Simulation summary

With hybrid DFT (HSE06), we obtain for an In atom (bonded to 5 O at 2.11 to 2.34 Å; 2.8 Å from the defect's centre; 3.4 Å into the amorphous In2O3 from the interface) at an O vacancy with 2 N in place of 2 O beside it (charge +5; spin moment 1 μB; 0.7 Å into the amorphous In2O3 from the interface) in a stack of a-HfO2 on a-In2O3 (remark: one small model of the interface; includes a wider rearrangement of the stack; an unsure alignment; atoms move off their sites; the defect has rebonded away from its first site) a q_In (IAO, ground state) of 1.26 e.